r2SCAN+rVV10 run on TiO2 (anatase, 12 f.u.) with Ti partially replaced by 4 Zn and 8 Sb, space group Cm, lowest-energy configuration sampled, fully relaxed at zero pressure (remark: not checked against measurements) finished: mean bond length of Sb = 1.986 Å, effective coordination number of Sb = 5.9, mean bond length of Zn = 2.068 Å, effective coordination number of Zn = 5.8